First-principles data

amorphous InGaZnO4 of low density (5.24 g/cm³), Zn atom (bonded to 4 O at 1.95 to 1.98 Å), defect-free, quenched sample 8
functional: HSE06 on r²SCAN geometries
remark: such values missed their lab check; a learned potential made the glass
⁶⁷Zn quadrupolar coupling constant C_Q: 16.9 MHz